DFT results

Be2Hf7O16 (Fm-3m); r²SCAN; enthalpy of formation: -3.18 eV/atom
BaAc$_{2}$ZnTe$_{5}$ (I4/mcm, tetragonal); r²SCAN; magnetization M: 0.00 μB per atom
NaTiO(AsO$_{4}$) (P2$_{1}$/c, monoclinic); HSE06+D3; computed smallest direct band-gap energy E$_{g}$,dir: 4.98 eV; ρ: 4.00 g/cm^3
BiMnSnO$_{5}$ (Pbam, orthorhombic), temperature: 300; Boltzmann equation in r2SCAN+U (remark: without scattering by spins); average κ$_{lat}$ (r2SCAN+U, 300 K): 2.72 W/(m K); lattice thermal conductivity along the least conductive direction at 300 K (BTE, r2SCAN+U): 2.21 W/(m K); ratio of κ$_{ph}$ along the most conductive direction to that along the least conductive (300 K, Boltzmann equation, r²SCAN+U): 1.40
LiLa2Lu5Pd4 (P4/mmm); r²SCAN; bulk modulus: 52 GPa
Ba$_{3}$Sr$_{2}$Co$_{2}$N$_{4}$ (P2$_{1}$/c, monoclinic); HSE; computed smallest direct band-gap energy E$_{g}$,dir: 0.99 eV
MgInN$_{2}$ (I-42d, tetragonal); r2SCAN+rVV10; magnetization M: 0.25 μB per atom
YMg$_{2}$ (I4/mmm, tetragonal); G0W0 from r2SCAN; hot-electron lifetime at 2 eV (G0W0): 3.9 fs; electron inelastic mean free path λ at 2 eV in the G0W0 approximation: 2.2 nm; electron inelastic mean free path λ at 5 eV in the G0W0 approximation: 0.8 nm; G0W0 quasiparticle lifetime of holes 2 eV below the Fermi level: 2.8 fs; inelastic mean free path (IMFP) of 2 eV holes from G₀W₀: 1.7 nm
KNdTi$_{2}$O$_{6}$ (Fm-3m, cubic); HSE (remark: 4f levels left out); computed band gap: 3.20 eV
W7N (Amm2), (100) surface; r²SCAN; work function Φ: 5.71 eV
CrBe$_{7}$ (Fm-3m, cubic); r²SCAN; magnetization M: 0.00 μB per atom
calcite-type iron(III) borate (R-3c, rhombohedral); r2SCAN+U; computed smallest direct band-gap energy E$_{g}$,dir: 2.63 eV
(111)-oriented Co$_{7}$Ni$_{8}$Ga surface (I4/mmm, tetragonal); r²SCAN; surface formation energy: 2.12 J/m^2
(001)-oriented (NH$_{4}$)$_{2}$K$_{10}$LiZn$_{6}$RhF$_{28}$ surface (P1, triclinic); r2SCAN+rVV10; surface formation energy: 0.27 J/m^2
Cs$_{2}$AgSbTe$_{4}$ (Fddd, orthorhombic); r²SCAN; enthalpy of formation: -0.61 eV/atom
LiMg$_{4}$MnTi$_{18}$N$_{24}$ (Immm, orthorhombic); r²SCAN; ρ: 4.93 g/cm^3; energy relative to the most stable decomposition products: 11 meV per atom; cohesive energy E$_{c}$: 6.13 eV/atom; N(E$_{F}$): 0.27 per eV per atom
Pb$_{2}$HfTiO$_{6}$ (R3m, rhombohedral); HSE06, of the electrons alone, at long wavelengths; Δn: 0.065; index of refraction: 2.370
Sc$_{4}$Si$_{3}$Se (Cmcm, orthorhombic); r²SCAN; bulk modulus: 99 GPa
Zr$_{2}$PTe$_{2}$ (R-3m, rhombohedral); r2SCAN+D4; volume per atom: 25.4 Å3/atom
rhombohedral tetraaluminium tricarbide; DD-RSH-CAM; computed band gap: 2.31 eV; vs lab value: band gap 2.0 eV (approximate value)
CaBi2O6 (P42/mnm); r²SCAN; magnetization M: 0.00 μB per atom
Mg$_{2}$Mn$_{3}$O$_{8}$ (C2/m, monoclinic); r²SCAN; ρ: 4.34 g/cm^3; energy relative to the most stable decomposition products: -3 meV per atom; cohesive energy E$_{c}$: 5.11 eV/atom
LiBiSe$_{2}$ (R-3m, rhombohedral), temperature: 300, bands: hse06, carriers: holes, doping: 19; AMSET without the carriers' screening of phonons (r2SCAN's bands fitted to HSE06's, with spin-orbit coupling); μ$_{p}$ at 300 K from AMSET: 18 cm2/V·s; second-best-axis μ$_{p}$ at 300 K computed with AMSET: 12 cm2/V·s; relative contribution of polar optical phonons to hole scattering in the pure crystal at 300 K: 98 %; hole POP scattering rate at 300 K (undoped crystal): 127.3 per ps; hole mobility at p = 10¹⁹ cm⁻³ and 300 K (AMSET): 16 cm2/V·s; AMSET electrical conductivity at 300 K for a hole concentration of 10¹⁹ cm⁻³: 26 S/cm
Mg$_{4}$NiO$_{5}$ (R-3m, rhombohedral), temperature: 300; Boltzmann equation in r2SCAN+U (remark: without scattering by spins); lattice thermal conductivity along the least conductive direction at 300 K (BTE, r2SCAN+U): 13.05 W/(m K); ratio of κ$_{ph}$ along the most conductive direction to that along the least conductive (300 K, Boltzmann equation, r²SCAN+U): 1.91